First-principles data

Crystal, Case, Functional, Remark, "Minimum removal energy over the sites sampled, any ligands coming from the surface [eV]"
"initially bare TiN(100), after adsorbing 16.8 H per nm²", "removal of one surface atom as TiH(g), 0.71 nm² cell", r²SCAN+rVV10, "not checked against measurements; a rebuilt layer, which a real surface needn't reach; an upper bound", 7.27
initially clean (10-10) facet of wurtzite-phase ZnO with HBr adsorbed to an areal density of 4.5 × 10¹⁴ cm⁻², "removal of one surface atom as H2O(g), 1.34 nm² cell", rev-vdW-DF2//r²SCAN+rVV10, not checked against measurements; an upper bound, 1.95
Cl-exchanged Si(111):H (one H per top Si atom) with 7.8 H per nm² converted to Cl, "removal of one surface atom as SiCl(g), 1.15 nm² cell", rev-vdW-DF2//r²SCAN+rVV10, not checked against measurements; an upper bound, 5.66
restructured amorphous Al2O3 surface bearing OH groups following uptake of 3.6 HCl per nm², "removal of one surface atom as AlCl3(g), 1.11 nm² cell", rev-vdW-DF2//r²SCAN+rVV10, "not checked against measurements; a rebuilt layer, which a real surface needn't reach; an upper bound; one patch of a glass that a learned potential made", 3.05
clean p(2×2)-reconstructed Ge(100) surface with asymmetric (buckled) dimers after uptake of 9.4 O atoms/nm², "removal of one surface atom as Ge(g), 1.28 nm² cell", r²SCAN+rVV10, "not checked against measurements; a rebuilt layer, which a real surface needn't reach; an upper bound", 4.92
"initially bare Ni(111), after adsorbing 4.8 H per nm²", "removal of one surface atom as Ni(g), 0.62 nm² cell", RPBE//r²SCAN+rVV10, not checked against measurements; an upper bound; its electronic state is in doubt, 5.08
"initially bare NiAl(110), after adsorbing 17.3 F per nm²", "removal of one surface atom as NiF2(g), 0.92 nm² cell", rev-vdW-DF2//r²SCAN+rVV10, "not checked against measurements; a rebuilt layer, which a real surface needn't reach; an upper bound", 6.06
pristine monoclinic HfO2(-111) slab after adding 5.3 HF per nm² as adsorbate, "removal of one surface atom as HfF4(g), 1.31 nm² cell", r²SCAN+rVV10, "not checked against measurements; a rebuilt layer, which a real surface needn't reach; an upper bound", 7.37
"initially bare AlN(10-10), after adsorbing 6.5 HBr per nm²", "removal of one surface atom as NH3(g), 0.93 nm² cell", HSE06//r²SCAN+rVV10, not checked against measurements; an upper bound, 3.64
"bare Cu(111) following oxygen adsorption, 9.1 × 10¹⁴ cm⁻² O added", "removal of one surface atom as Cu(g), 0.66 nm² cell", RPBE//r²SCAN+rVV10, "not checked against measurements; a rebuilt layer, which a real surface needn't reach; an upper bound", 3.09
"Si0.5Ge0.5(100)-(2×1) with one Cl per dimer atom, after F substitution of 1.6 Cl per nm²", "removal of one surface atom as SiF(g), 1.23 nm² cell", RPBE//r²SCAN+rVV10, not checked against measurements; an upper bound; one random arrangement of the alloy, 4.43
"α-quartz SiO2(0001) with initially 9.7 Q2 silanols (OH groups) per nm², after 2.8 HF per nm² have adsorbed", "removal of one surface atom as H2O(g), 1.44 nm² cell", HSE06//r²SCAN+rVV10, not checked against measurements; an upper bound, 0.47
surface obtained by adsorbing 12.0 HF per nm² on bare a-InGaZnO4, "removal of one surface atom as H2O(g), 1.16 nm² cell", r²SCAN+rVV10, "not checked against measurements; a rebuilt layer, which a real surface needn't reach; an upper bound; one patch of a glass that a learned potential made", 1.16
rearranged clean β-Ga2O3(010) + 10.2 H(ads) per nm², "removal of one surface atom as H2O(g), 1.37 nm² cell", HSE06//r²SCAN+rVV10, "not checked against measurements; a rebuilt layer, which a real surface needn't reach; an upper bound", 1.63
"fluorinated rutile SnO2(110), with 4.7 terminal F and 4.7 bridging F per nm², after adsorbing 3.1 HF per nm²", "removal of one surface atom as H2O(g), 1.29 nm² cell", rev-vdW-DF2//r²SCAN+rVV10, "not checked against measurements; a rebuilt layer, which a real surface needn't reach; an upper bound; sensitive to the slab's thickness", 1.89
"initially bare Al(110), after adsorbing 8.9 O per nm²", "removal of one surface atom as Al(g), 0.90 nm² cell", rev-vdW-DF2//r²SCAN+rVV10, "not checked against measurements; a rebuilt layer, which a real surface needn't reach; an upper bound", 3.35
initially bare β-Si3N4(10-10) surface at an adsorbed Cl coverage of 9.1 nm⁻², "removal of one surface atom as SiCl4(g), 1.32 nm² cell", HSE06//r²SCAN+rVV10, "not checked against measurements; a rebuilt layer, which a real surface needn't reach; an upper bound", 3.81
"initially bare Pd(111), after adsorbing 11.4 H per nm²", "removal of one surface atom as Pd(g), 0.79 nm² cell", r²SCAN+rVV10, not checked against measurements; an upper bound; its electronic state is in doubt; r2SCAN+rVV10's magnetism here may be an artefact, 5.60
"4H-SiC(0001), with one H on each top Si atom, after adsorbing 6.1 HCl per nm²", "removal of one surface atom as SiHCl2(g), 0.98 nm² cell", HSE06//r²SCAN+rVV10, "not checked against measurements; a rebuilt layer, which a real surface needn't reach; an upper bound; on the hexagonally stacked one of this polytype's two terraces", 2.05
"rearranged form of fluorinated rutile TiO2(110), with terminal F and bridging F, after adsorbing 7.0 HF per nm²", "removal of one surface atom as TiF4(g), 1.15 nm² cell", r²SCAN+rVV10, "not checked against measurements; a rebuilt layer, which a real surface needn't reach; an upper bound; sensitive to the slab's thickness", 1.52
bare NiSi(010) slab (Miller indices referred to the Pnma cell with b shortest), "removal of one surface atom as Ni(g), 1.13 nm² cell", RPBE//r²SCAN+rVV10, not checked against measurements; an upper bound, 5.20
"H-covered InP(110) at a coverage of 10.9 H atoms/nm², starting from the clean surface", "removal of one surface atom as PH3(g), 1.47 nm² cell", rev-vdW-DF2//r²SCAN+rVV10, "not checked against measurements; a rebuilt layer, which a real surface needn't reach; an upper bound", 0.74